## monoclinic AlCdMg$_{2}$LiS$_{5}$ [No. 9]
r2SCAN+rVV10 results
magnetic moment: 0.00 μ_B/atom

## orthorhombic NiSr$_{2}$F$_{6}$ [No. 61]
r2SCAN+U+rVV10 results
bulk modulus B$_{0}$: 62 GPa

## triclinic InZnHgLiSe$_{2}$S$_{2}$ [No. 1]
r2SCAN+rVV10 results
magnetic moment: 0.00 μ_B/atom

## hexagonal Ga$_{2}$SeS [No. 186]
the study of doping limits (r2SCAN+rVV10, against HSE06's band edges) results
p-type Fermi-level pinning energy above the valence-band maximum: -0.55 eV

## BaSrMn2O5 [Pbam]
r2SCAN+U results
shear modulus G: 76 GPa
Young's modulus: 189 GPa

## orthorhombic CdMg$_{3}$O$_{4}$ [No. 47]
DFT (r2SCAN) results
shear modulus G: 98 GPa
Young's modulus: 244 GPa

## hexagonal Sn$_{2}$AuZr$_{6}$ [No. 189]
DFT (PBEsol) results
magnetic moment: 0.00 μ_B/atom

## monoclinic In$_{3}$O$_{6}$H$_{4}$F [No. 11]
HSE06+D3 results
magnetic moment: 0.00 μ_B/atom

## NaNbTe2 [P63/mmc], temperature: 300, doping: 20
scattering in proportion to the density of states in r2SCAN with spin-orbit coupling results
thermopower at room temperature for electron doping of 10²⁰ cm⁻³ in the DOS scattering model: -142 uV/K
Seebeck coefficient at room temperature and a hole concentration of 10²⁰ cm⁻³ (scattering rate proportional to the DOS): 133 uV/K

## tetragonal Zn$_{2}$Ni$_{5}$B$_{2}$As [No. 127]
DFT (r2SCAN) results
mean atomic volume: 10.6 Å^3/atom

## tetragonal Ga$_{8}$Ir$_{4}$B [No. 142]
DFT (r2SCAN) results
theoretical density: 11.57 g/cc
ΔE vs. competing phases: -39 meV per atom
E$_{coh}$: 4.92 eV/atom
DOS at E$_{F}$: 0.29 per eV per atom

## MnAs [P63/mmc], (0001) surface
DFT (r2SCAN) results
work function: 4.90 eV